First-principles data

MnCo2Rh (F-43m) by r²SCAN => calculated density 9.04 g/cm^3, energy relative to the most stable decomposition products 125 meV atom⁻¹, cohesive energy (E_coh) 4.60 eV per atom, DOS at the Fermi level 0.92 per eV per atom
MnInO2(BO3) (P-1) by r2SCAN+U => calculated density 5.43 g/cm^3, energy relative to the most stable decomposition products 63 meV atom⁻¹
K3CuSb2 (P2_1/c) by r²SCAN => calculated density 3.27 g/cm^3, energy relative to the most stable decomposition products 50 meV atom⁻¹, cohesive energy (E_coh) 2.35 eV per atom
Ni3Fe6TeO15 (R3c) by r2SCAN+U => calculated density 5.68 g/cm^3, energy relative to the most stable decomposition products 19 meV atom⁻¹
SrY3HfN5 (P4/nmm) by r²SCAN => calculated density 6.39 g/cm^3, energy relative to the most stable decomposition products 167 meV atom⁻¹, cohesive energy (E_coh) 6.10 eV per atom
Ba2ZnO3 (C2/c) by r²SCAN => calculated density 6.17 g/cm^3, energy relative to the most stable decomposition products -28 meV atom⁻¹, cohesive energy (E_coh) 4.80 eV per atom
Zn2VO(PO4)2 (I4cm) by r2SCAN+U => calculated density 3.58 g/cm^3, energy relative to the most stable decomposition products 5 meV atom⁻¹
YWO4 (P2/c) by r2SCAN+U => calculated density 7.64 g/cm^3
LuAg3Sb2 (P4/nmm), no spin by r2SCAN+rVV10 => calculated density 9.67 g/cm^3, cohesive energy (E_coh) 3.66 eV per atom, DOS at the Fermi level 0.198 per eV per atom
HfCO4 (I4_1/amd) by r2SCAN+rVV10 => calculated density 7.69 g/cm^3, energy relative to the most stable decomposition products 90 meV atom⁻¹, cohesive energy (E_coh) 6.83 eV per atom
ScMn (P4/mmm) by r²SCAN => calculated density 4.27 g/cm^3, cohesive energy (E_coh) 3.68 eV per atom, DOS at the Fermi level 0.765 per eV per atom
IrMo3Te5 (P-1) by r2SCAN+rVV10 => calculated density 7.51 g/cm^3, energy relative to the most stable decomposition products 48 meV atom⁻¹, cohesive energy (E_coh) 4.50 eV per atom, DOS at the Fermi level 0.28 per eV per atom
CuMoO3 (C2/c) by r²SCAN => calculated density 5.83 g/cm^3, energy relative to the most stable decomposition products 68 meV atom⁻¹, cohesive energy (E_coh) 5.21 eV per atom
Sc2Ta2N (P4/nmm) by r²SCAN => calculated density 9.31 g/cm^3, energy relative to the most stable decomposition products 52 meV atom⁻¹, cohesive energy (E_coh) 6.58 eV per atom, DOS at the Fermi level 0.76 per eV per atom
Sc2Re (Fd-3m) by r²SCAN => calculated density 7.65 g/cm^3, energy relative to the most stable decomposition products 205 meV atom⁻¹, cohesive energy (E_coh) 5.18 eV per atom, DOS at the Fermi level 0.84 per eV per atom
La8Cu8MnO17 (P3m1) by r2SCAN+U => calculated density 5.34 g/cm^3, energy relative to the most stable decomposition products 36 meV atom⁻¹